According to r²SCAN on HSE06 geometries, a vanadium interstitial defect in c-Si (charge +2, spin 3/2, about Td symmetry, nucleus: Si with 4 Si at 2.34 to 2.42 Å and 1 V at 2.48 Å, 2.48 Å from the atom with the most spin, mean of 4 alike) (remark: the isotropic part lacks core polarization) has an isotropic ²⁹Si hyperfine parameter A_iso of 17.1 MHz and an anisotropic ²⁹Si hyperfine constant b (A∥ = a + 2b) of -0.17 MHz.